First-principles data

Within DFT (LDA), ZrGe2 (zirconium digermanide) (P4/nmm, tetragonal) is found to have a calculated band gap of 0.00 eV. Measurements on ZrGe2 (oC12 (ZrSi2), Cmcm) find a band gap of 0 eV (a metal, no gap).

Within DFT-r2SCAN, Mg3La3Pt2Pd (P-62m, hexagonal) (ε_biax = +1% in the (0001) plane) is found to have a lattice constant a of 7.780 Å, a lattice constant c of 4.093 Å, a density of 7.633 g/cm³, a mean distance to the nearest neighbour of 2.930 Å, a shortest distance from Mg to its first shell of neighbours of 2.740 Å and a longest distance from Mg to its first shell of neighbours of 3.499 Å.

Within DFT-r2SCAN, Pd4AuIn (C2/m, monoclinic) (ε_biax = +1.6% in the (001) plane) is found to have a lattice constant a of 9.074 Å, a lattice constant b of 4.013 Å, a lattice constant c of 5.702 Å, a density of 12.54 g/cm³, a mean distance to the nearest neighbour of 2.821 Å and a shortest distance from In to its first shell of neighbours of 2.821 Å.

CdGeO3 (cadmium metagermanate) (R-3c, rhombohedral) was studied in optB86b-vdW, where its hole mass (harmonic mean over directions) equals 1.934 m_e.

Within PET-OMAD-S+D3(BJ) (machine-learned potential), Ga2B4As3Sb3 (P3m1) is found to have a lowest optical phonon at the zone centre (negative if imaginary) of 41.36 cm⁻¹.

Within r²SCAN+D3(BJ), AlTeF (P-1, triclinic) is found to have a bulk modulus of 23 GPa.

Within DFT-PBEsol, ZnBi2O6 (Pnnm, orthorhombic) (lattice parameters set to NiBi2O6 values) is found to have a median energy of the optical transitions of 1.513 eV.

Nb3VAu2 (C2/m) was studied in DFT-r2SCAN, where its calculated band gap equals 0.00 eV.

Within DFT-r2SCAN, InAlAsSb (Pmmn, orthorhombic) is found to have a density of states within about 0.2 eV of the Fermi level of 0.357 states/eV per atom.

K2PdO2 (Cmc21, orthorhombic) was studied in DFT-HSE06, where its refractive index at 589 nm equals 1.997, its refractive index at 193 nm equals 2.429 and its extinction coefficient at 193 nm equals 0.856.

Within DFT-PBEsol, a two-dimensional (2D) nanosheet of GeBiSbTe4 (remark: doubtful) is found to have an electron affinity of 4.78 eV.

Within r²SCAN+D3(BJ)-ATM+SOC, Ba3SiAlSn2 (Imm2, orthorhombic) is found to have an energy of formation of -0.65 eV per atom.

HfZrAg8 (C2/m) was studied in DFT-PBEsol, where its bulk modulus equals 122 GPa.

Within DFT-PBEsol, Cd2Mg4Se3S3 (P1, triclinic) is found to have an energy of formation of -1.08 eV per atom.

Within DFT-HSE06, Au15AgSn4 (P4/mmm) is found to have a calculated band gap of 0.00 eV.

SnCu3O4 (Pc, monoclinic) was studied in DFT-PBEsol, where its density equals 6.396 g/cm³, its mean distance to the nearest neighbour equals 1.943 Å, its lattice constant a equals 5.495 Å, its lattice constant b equals 6.345 Å, its lattice constant c equals 5.907 Å and its β of the conventional cell equals 109.7 °.

CdHg2Zn2Se5 (R3m, rhombohedral) (R3m atomic arrangement with 12% mixed pairs) was studied in DFT-r2SCAN, where its density equals 6.479 g/cm³, its mean distance to the nearest neighbour equals 2.545 Å, its lattice constant a equals 4.209 Å and its lattice constant c equals 104.2 Å.

Ba2LuBiO6 (R-3) was studied in BEEF-vdW, where its calculated band gap equals 1.58 eV.

HfV3Cd2C2 (P3m1, trigonal) was studied in PET-OMat-S (machine-learned potential), where its elastic constant C44 equals 54.70 GPa, its Poisson's ratio (Hill average) equals 0.273, its longitudinal speed of sound in a polycrystal equals 4.976 km/s, its transverse speed of sound in a polycrystal equals 2.782 km/s and its elastic Debye temperature equals 377.5 K.

Within SCAN, Sc2FeCo (P4/mmm, tetragonal) (remark: doubtful: it includes the strain energy of another functional's geometry) is found to have an energy of formation of -0.11 eV per atom.

hcp Ar (P63/mmc) was studied in PET-MAD-S 1.6+D3(BJ) (machine-learned potential), where its volume equals 37.0 Å³ per atom.

HfTa2SiC4 (P3m1, trigonal) was studied in PET-OMAD-S (machine-learned potential), where its elastic constant C44 equals 49.05 GPa, its Poisson's ratio (Hill average) equals 0.353, its longitudinal speed of sound in a polycrystal equals 5.368 km/s, its transverse speed of sound in a polycrystal equals 2.561 km/s and its elastic Debye temperature equals 360.4 K.

Within DFT-r2SCAN, Ag2HgSnS4 (Ama2, orthorhombic) is found to have a volume of 24.8 Å³ per atom.

Within DFT-HSE06, USb2 (P4/nmm) (+1% uniaxial strain along [110]) is found to have a density of states within about 0.4 eV of the Fermi level of 0.325 states/eV per atom and a largest spin moment on one atom of 2.028 μB. Measurements on unstrained USb2 (ZrSiS type, P4/nmm) find an ordered moment of 1.9 μB (for U).